First-principles data

Co$_8$Ru$_4$W$_2$AlNb (I4mm, tetragonal)
functional: SevenNet-l3i5 (machine-learned potential)
single-crystal elastic constant C44: 107.0 GPa
VRH Poisson's ratio: 0.382
speed of sound (longitudinal, polycrystalline): 5.325 km s⁻¹
transverse wave speed c$_T$ in a polycrystalline solid: 2.330 km s⁻¹
Debye temperature from elastic wave velocities: 335.8 K

Rh$_3$Mn$_2$Ge (P6$_3$/mmc, hexagonal)
functional: HSE06
remark: not the ground state
computed band gap E$_g$: 0.00 eV

LaSH (P-6m2)
functional: PBEsol
hole effective mass (harmonic mean over directions): 0.404 m_e

AgCuNi$_8$La$_4$Sb$_6$ (I-42m, tetragonal)
functional: SevenNet-0 (machine-learned potential)
wavenumber of the lowest-lying optical phonon at the Brillouin zone centre (negative if imaginary): -30.62 cm⁻¹

Cd6S5Se (R3m), at 1 GPa
functional: r2SCAN
effective mass of electrons: 0.14 m_e

PbSn$_3$Co$_2$ (Fmm2, orthorhombic)
functional: PET-OMat-S (machine-learned potential)
volume per atom: 19.3 Å³ per atom

Ni$_2$SrP$_2$ (I4/mmm, tetragonal), -1.2% biaxial strain in the (110) plane
functional: HSE06
DOS within ~0.2 eV of E$_F$: 0.423 states/eV per atom
strain energy E$_s$: 1.691 meV per atom
mean in-plane stress (negative in compression): -1.342 GPa

Ba6Re2N6O (R-3)
functional: PET-OMat-S (machine-learned potential)
Hill-averaged shear modulus G$_H$: 25.37 GPa
E$_{VRH}$: 64.27 GPa
single-crystal elastic constant C11: 101.4 GPa
single-crystal elastic constant C12: 33.43 GPa
single-crystal elastic constant C13: 22.59 GPa
single-crystal elastic constant C33: 65.54 GPa